First-principles data

[DFT-r2SCAN] Al2CaO4 in No. 11, point defect H(O) (site 3 of 4), 1 out of 16: total spin moment m_s of the cell = 1 Bohr magnetons, largest on-site spin moment = 0.096 Bohr magnetons
[DFT-PBEsol] alpha-MoNiO4, point defect Se(Mo) (site 2 of 2), 1 out of 4: total spin moment m_s of the cell = 8 Bohr magnetons, largest on-site spin moment = 1.548 Bohr magnetons
[DFT-r2SCAN] β-InSe, point defect Nb(Se), 1 out of 16: total spin moment m_s of the cell = 1 Bohr magnetons, largest on-site spin moment = 0.809 Bohr magnetons
[r²SCAN+rVV10] 2H-NiBaO3, point defect Si(O), 1 out of 18: total spin moment m_s of the cell = 4 Bohr magnetons, largest on-site spin moment = 0.804 Bohr magnetons